[r2SCAN, quasi-harmonic to first order] Hf6C2N5 (C2/m): mean linear thermal expansion at 300 K by r2SCAN = 6.3 10⁻⁶/K, mean linear thermal expansion from 300 to 1000 K by r2SCAN = 7.4 10⁻⁶/K, mean Grüneisen parameter at 300 K by r2SCAN = 1.61, thermal pressure coefficient at 300 K by r2SCAN = 4.42 MPa/K
[r2SCAN, quasi-harmonic to first order] Cs2Ba3Mo3Re2O20 (I41/a): mean linear thermal expansion at 300 K by r2SCAN = 15.6 10⁻⁶/K, mean linear thermal expansion from 300 to 1000 K by r2SCAN = 16.4 10⁻⁶/K, mean Grüneisen parameter at 300 K by r2SCAN = 1.02, thermal pressure coefficient at 300 K by r2SCAN = 1.77 MPa/K
[r2SCAN, quasi-harmonic to first order] B33 TiNi (Cmcm): mean linear thermal expansion at 300 K by r2SCAN = 9.9 10⁻⁶/K, mean linear thermal expansion from 300 to 1000 K by r2SCAN = 10.6 10⁻⁶/K, mean Grüneisen parameter at 300 K by r2SCAN = 1.66, thermal pressure coefficient at 300 K by r2SCAN = 4.76 MPa/K [measured: TiNi (phase not stated): linear thermal expansion coefficient = 6.6 10⁻⁶/K (martensite phase)]
[r2SCAN, quasi-harmonic to first order] Al3TaN4 (P63/mmc): mean linear thermal expansion at 300 K by r2SCAN = 6.4 10⁻⁶/K, mean linear thermal expansion from 300 to 1000 K by r2SCAN = 8.2 10⁻⁶/K, mean Grüneisen parameter at 300 K by r2SCAN = 1.76, thermal pressure coefficient at 300 K by r2SCAN = 5.53 MPa/K, thermal expansion along a at 300 K by r2SCAN = 6.1 10⁻⁶/K, thermal expansion along b at 300 K by r2SCAN = 6.1 10⁻⁶/K
[r2SCAN, quasi-harmonic to first order] NdTaO4 (I222): mean linear thermal expansion at 300 K by r2SCAN = 9.5 10⁻⁶/K, mean linear thermal expansion from 300 to 1000 K by r2SCAN = 10.5 10⁻⁶/K, mean Grüneisen parameter at 300 K by r2SCAN = 1.51, thermal pressure coefficient at 300 K by r2SCAN = 3.37 MPa/K [measured: NdTaO4 (fergusonite, C2/c): linear thermal expansion coefficient = 9.87 10⁻⁶/K (dilatometry)]
[r2SCAN, quasi-harmonic to first order] TiNb7N12 (Pm): mean linear thermal expansion at 300 K by r2SCAN = 6.7 10⁻⁶/K, mean linear thermal expansion from 300 to 1000 K by r2SCAN = 8.1 10⁻⁶/K, mean Grüneisen parameter at 300 K by r2SCAN = 2.06, thermal pressure coefficient at 300 K by r2SCAN = 6.18 MPa/K
[r2SCAN, quasi-harmonic to first order] LiNbO3-type PbZnO3 (R3c): mean linear thermal expansion at 300 K by r2SCAN = 9.8 10⁻⁶/K, mean linear thermal expansion from 300 to 1000 K by r2SCAN = 11.2 10⁻⁶/K, mean Grüneisen parameter at 300 K by r2SCAN = 1.51, thermal pressure coefficient at 300 K by r2SCAN = 4.20 MPa/K
[r2SCAN, quasi-harmonic to first order] BeCoAlO4 (P4122): mean linear thermal expansion at 300 K by r2SCAN = 5.5 10⁻⁶/K, mean linear thermal expansion from 300 to 1000 K by r2SCAN = 7.9 10⁻⁶/K, mean Grüneisen parameter at 300 K by r2SCAN = 1.20, thermal pressure coefficient at 300 K by r2SCAN = 3.78 MPa/K
[r2SCAN+rVV10, quasi-harmonic to first order] Nb3SeS3 (P63/m): mean linear thermal expansion at 300 K by r2SCAN = 8.2 10⁻⁶/K, mean linear thermal expansion from 300 to 1000 K by r2SCAN = 9.0 10⁻⁶/K, mean Grüneisen parameter at 300 K by r2SCAN = 1.11, thermal pressure coefficient at 300 K by r2SCAN = 2.04 MPa/K
[r2SCAN, quasi-harmonic to first order] TaNb2AuC2S (R3m): mean linear thermal expansion at 300 K by r2SCAN = 7.8 10⁻⁶/K, mean linear thermal expansion from 300 to 1000 K by r2SCAN = 8.8 10⁻⁶/K, mean Grüneisen parameter at 300 K by r2SCAN = 1.87, thermal pressure coefficient at 300 K by r2SCAN = 4.46 MPa/K, thermal expansion along a at 300 K by r2SCAN = 8.7 10⁻⁶/K, thermal expansion along b at 300 K by r2SCAN = 8.7 10⁻⁶/K
[r2SCAN, quasi-harmonic to first order] Ba4Sc3TcO12 (Im-3m): mean linear thermal expansion at 300 K by r2SCAN = 9.7 10⁻⁶/K, mean linear thermal expansion from 300 to 1000 K by r2SCAN = 10.8 10⁻⁶/K, mean Grüneisen parameter at 300 K by r2SCAN = 1.62, thermal pressure coefficient at 300 K by r2SCAN = 3.91 MPa/K
[r2SCAN, quasi-harmonic to first order] AgTa4S8 (P63/mmc): mean linear thermal expansion at 300 K by r2SCAN = 16.1 10⁻⁶/K, mean Grüneisen parameter at 300 K by r2SCAN = 1.11, thermal pressure coefficient at 300 K by r2SCAN = 2.06 MPa/K, thermal expansion along a at 300 K by r2SCAN = 5.9 10⁻⁶/K, thermal expansion along b at 300 K by r2SCAN = 5.9 10⁻⁶/K, thermal expansion along c at 300 K by r2SCAN = 36.5 10⁻⁶/K